Calculated properties

crystal	system	theory	remark	O K-edge XANES onset energy at σ = 0.25 Mb [eV]	spectral centroid E_c of the oxygen K-edge absorption in the range 528 to 548 eV [eV]	O K-edge NEXAFS peak position (1st of 2) [eV]	O K-edge absorption peak energy (2nd of 2 peaks) [eV]
indium zinc oxide (amorphous, 1 In per 5 Zn)	O atom (neighbours Zn at 2.02 Å (which has 3 O), Zn at 2.05 Å (4 O), Zn at 2.08 Å (4 O), Zn at 2.11 Å (4 O), Zn at 2.17 Å (4 O); 2.75 Å from the defect) at an O vacancy (charge 0; the missing O was bonded to 4 Zn; nearest metals Zn at 1.7 Å, Zn at 1.8 Å, Zn at 1.9 Å, Zn at 2.1 Å and Zn at 3.2 Å), broadened by 1 eV, energy scale aligned to the experimental peak of ZnO	r2SCAN with a full core hole	such values missed their lab check; a learned potential made the glass; it may ionize in a larger cell	532.01	538.23	535.3	544.9